Computed values

amorphous HfO2 with 6.7 OH per nm², tris(methylcyclopentadienyl)yttrium adsorbed on a full inhibitor layer of aniline (bound by aniline + OH* → C6H6N* + H2O; 4.2 per nm²), 1.19 nm² cell; transition-state theory on r²SCAN+rVV10 (remark: not checked against measurements; one patch of a glass that a learned potential made; with estimated vibrations); Arrhenius E_a for molecular desorption at 250 °C: 0.76 eV; log10 of the desorption prefactor of the molecularly adsorbed species in s⁻¹ at 250 °C: 18.2; common logarithm of k_des in s⁻¹ for the molecularly adsorbed species leaving intact at 150 °C: 9.1; common logarithm of k_des in s⁻¹ for the molecularly adsorbed species leaving intact at 250 °C: 10.9; common logarithm of k_des in s⁻¹ for the molecularly adsorbed species leaving intact at 350 °C: 12.0
TiN (100), bare, reaction Mo(CO)6 → Mo(CO)5* + CO* at a full inhibitor layer of 1-octanethiol (bound by OctSH → C8H17S* + ½ H2; 5.6 per nm²), 1.78 nm² cell; r²SCAN+rVV10 (remark: not checked against measurements; from a constrained structure, not a true saddle; other bonds change too); transition-state level, with the zero of energy at the separated reactants: 8.32 eV; E_TS − E_IS, with the adsorbed state as initial state (IS): 8.63 eV; change in transition-state energy on inhibition, inhibited minus uninhibited, most favourable site on each surface: 9.40 eV